Computed values

Q: What does ωB97M-V//ωB97X-D3(BJ) give for the gas-phase dissociation GaF2I → GaFI + F (remark: not checked against measurements)?
A: The bond cleavage energy at 0 K is 5.04 eV.

Task: estimate the r²SCAN-D4//ωB97X-D3(BJ) result for bond scission in a free AgCl(CO) molecule to form AgCl and CO (remark: not checked against measurements).
Answer: bond cleavage energy at 0 K 1.40 eV

Q: What does CCSD(T)//ωB97X-D3(BJ) give for the gas-phase dissociation triazole → C2H2N3 (SMILES C1=NC=N[N]1) + H (parent molecule: 1,2,4-triazole) (remark: not checked against measurements)?
A: The bond cleavage energy at 0 K is 4.62 eV.

Task: estimate the PBE0-D3(BJ)//ωB97X-D3(BJ) result for the gas-phase dissociation c-C4F7 → c-C4F6 + F (parent molecule: heptafluorocyclobutyl radical) (remark: not checked against measurements).
Answer: bond cleavage energy at 0 K 2.33 eV

Q: What does ωB97M-V//ωB97X-D3(BJ) give for the dissociation of InH2 into InH and H in the gas phase (remark: not checked against measurements)?
A: The bond cleavage energy at 0 K is 1.45 eV.

Q: What does PBE0-D3(BJ)//ωB97X-D3(BJ) give for the gas-phase dissociation GeMe3(OMe) → GeMe3 + OCH3 (remark: not checked against measurements)?
A: The bond cleavage energy at 0 K is 3.79 eV.

Task: estimate the ωB97M-V//ωB97X-D3(BJ) result for the gas-phase dissociation InMe(NHMe) → In(NHMe) + CH3 (remark: not checked against measurements).
Answer: bond cleavage energy at 0 K 0.85 eV

Task: estimate the PBE0-D3(BJ)//ωB97X-D3(BJ) result for the gas-phase dissociation TiCpCl3 → TiCpCl2 + Cl (remark: not checked against measurements).
Answer: bond cleavage energy at 0 K 3.55 eV